DFT results

r2SCAN meta-GGA predicts that cleavage through a sheet of Ta on Al sites in the (111) plane of Al (No. 225) (3.63 Ta atoms/nm² (1 per 4 primitive surface cells), charge-neutral supercell, cleaved between atomic layers 2.30 Å apart) (remark: not checked against measurements) has a rigid ΔW_sep per Ta atom (doped minus pure crystal) of 0.61 eV, a σ_max of the rigid traction–separation curve of 15.9 GPa and a change in peak cohesive stress (σ_max − σ_max,pure)/σ_max,pure of 16.7 %.